{"formula": "4H-SiC", "case": "nearest-neighbor Si_C–Mg_Si pair, 4H polytype, charge -1, spin 1/2, on the quasi-cubic site of C and the quasi-cubic site of Si, about C3v symmetry, nucleus: C with 4 Si at 1.92 to 1.95 Å and 1 Mg at 2.41 Å, 4.82 Å from the atom with the most spin", "xc": "PBEsol on HSE06 geometries", "¹³C Fermi contact term a [MHz]": 27.5, "axial component b of the carbon-13 hyperfine tensor (A∥ = a + 2b) [MHz]": 0.29, "site spin magnetisation (Voronoi-cell integration) [electrons]": 0.005}
{"formula": "cubic diamond (C)", "case": "Mo_C defect, charge 0, spin 1, about Td symmetry, nucleus: C with 4 C at 1.52 to 1.54 Å, 5.07 Å from the atom with the most spin, mean of 12 alike", "xc": "PBEsol on HSE06 geometries", "¹³C Fermi contact term a [MHz]": 1.09, "axial component b of the carbon-13 hyperfine tensor (A∥ = a + 2b) [MHz]": 0.14, "site spin magnetisation (Voronoi-cell integration) [electrons]": 0.001}